Simulation summary

adsorbate-free Co (0001) facet, surface Co atom (bonded to 9 Co, and to P of the adsorbate; level with the adsorbate-free surface's top heavy atom; one of 3 alike) beside reacted PCl3 (split into P (on Co) and 3 × Cl (on Co)), coverage 1.19 per nm² | r2SCAN on r2SCAN+rVV10 geometries (remark: other products may be lower) | ground-state q_Bader(Co) 0.00 e | Q_Bader of Co (final state, incl. core-hole charge) -0.11 e | Co atomic spin moment (ground state) 1.64 Bohr magnetons | local spin magnetic moment on Co in the core-hole state 0.32 Bohr magnetons
α-cristobalite SiO2(101) with 4.9 single silanols per nm², band of the symmetric Si-Cl stretch of Cl bonded to Si (one mode per cell) at the reacting site after the step O-H* + Si(nPr)Cl3 → O-SiCl3* + C3H8, 1.6 nm² cell | r2SCAN+rVV10 (remark: such values missed their lab check in r2SCAN+rVV10; the product may have lower forms; less sure, as it couples to atoms that were held) | harm. freq. 456 cm^-1 | harmonic frequency with H replaced by D 456 cm^-1
gas-phase reaction of Ti(N(CH₃)₂)4 with SiH₂Cl₂ to form Ti(N(CH₃)₂)3(SiHCl₂) and HN(CH₃)₂ | ωB97M-V//ωB97X-D3(BJ) (remark: not checked against measurements; part of the path wasn't followed, so the barrier may be higher) | ΔH_TS (298 K, singlet, step 1 of 2, vs. separated reactants) 62.8 kJ mol⁻¹
amorphous HfO2 on amorphous InGaZnO4, O atom (bonded to 2 Zn at 1.87 to 2.12 Å, 1 Ga at 1.90 Å and 1 In at 2.29 Å; 4.5 Å from the defect's centre; 1.4 Å into the amorphous InGaZnO4 from the interface) at an O vacancy (charge +2; 2.4 Å into the amorphous InGaZnO4 from the interface) in a stack | HSE06 hybrid DFT (remark: one small model of the interface; includes a wider rearrangement of the stack; atoms move off their sites) | ground-state O partial charge from intrinsic atomic orbitals -1.04 e
near-interface Si dangling bond with three O back-bonds at SiO₂/Si-strained Si₀.₇₅Ge₀.₂₅(001), 3.6 Å into the amorphous SiO2 from interface 2, total charge 0, reaction: Si-H + NH3 → Si-NH2 + H2 | HSE06 hybrid DFT (remark: one path at one site in one model; an end point may not be fully relaxed; the products have a lower arrangement; not checked against measurements) | E_FS relative to isolated neutral passivated site + NH₃(g) -0.02 eV
monoclinic hafnium dioxide [P2₁/c], Sc–C complex (Sc_Hf–C_O), in its lowest form at each charge | DD-r2SCAN (remark: the spin is unsure; its two charges lie on unlike sites or axes; not checked against measurements) | (2+/+) double donor level above the valence band 3.41 eV | pressure coefficient of the energy separation from the VBM up to the (+2/+1) level 20 meV/GPa | linear pressure coefficient of E_CBM − ε(+2/+1) -12 meV/GPa
NH₂NH on PF₃-precovered Mo(110) (3.6 PF₃/nm²), 1.12 nm² cell | rev-vdW-DF2 (remark: this method missed its lab check on clean surfaces) | formation energy relative to NH₃(g) and H₂(g) -0.77 eV | adsorption energy difference from the bare surface (positive if weaker) -0.39 eV
surface-hydroxylated anatase TiO₂(001) (4.7 OH_t/nm²), surface Ti atom (bonded to 5 O, and to N of the adsorbate; 1.5 Å below the adsorbate-free surface's top heavy atom; one of 2 alike) beside intact adsorbed Hf(NMe2)4, coverage 0.78 per nm² | r2SCAN+rVV10 (remark: the real surface's full reconstruction is left out; at best metastable, as a reacted form is lower) | shortest Ti–O bond length 1.81 Å | longest Ti–O bond length 2.12 Å | titanium–nitrogen bond distance to the adsorbate 2.11 Å